DFT results

According to GGA-PBEsol, monoclinic LiBi₂NbO₆ in Pm (+2% equibiaxial strain in (010)) has a calculated smallest valence-to-conduction band gap at the same k-point of 2.687 eV.